Simulation summary

| Crystal | Space group | Case | Method | Remark | Result |
|---|---|---|---|---|---|
| orthorhombic Ca2YPt2PdGa3 | Amm2 | at 3 GPa | rVV10 | - | volume 19.9 Å³/atom |
| Pb2GeMgTe4 | Cmmm | at 2 GPa | MACE-MPA-0 (machine-learned potential) | - | volume 30.3 Å³/atom |
| tetragonal Ti8Cr | I4/mmm | - | BEEF-vdW | - | volume 16.5 Å³/atom |
| monoclinic Ta2Re4W | C2/m | - | vdW-DF2 | - | energy of formation -0.11 eV/atom |
| orthorhombic stannous oxide (SnO) | Pmn2_1 | ε_biax = -1.5% in the (100) plane, all other strains zero | TASK | - | mean electron mass 0.36 m_e |
| trigonal Ti2SnPtS8 | P3m1 | -1.6% (0001) biaxial strain | GFN1-xTB (tight binding) | doubtful: it relaxed to a cell whose proportions differ from the given one's by over 8% | calculated band gap 0.00 eV |
| triclinic C8H6ClN | P-1 | - | GLLB-SC | - | calculated smallest direct gap 5.446 eV |
| hexagonal CaAlGe | P-6m2 | - | PET-OMAD-S (machine-learned potential) | - | lowest optical phonon at the zone centre (negative if imaginary) 53.97 cm⁻¹ |